Computed values

subsurface interstitial C under the Ni-terminated δ-Ni2Si(100) surface, b<a<c axes, C at 1.9 atoms per nm², lowest-energy site in the 0–2.15 Å depth range
functional: r2SCAN+rVV10 on rescaled rev-vdW-DF2 geometries
remark: the same calculation in rev-vdW-DF2 missed its lab check on pure metals
energy relative to adsorbed C: 0.45 eV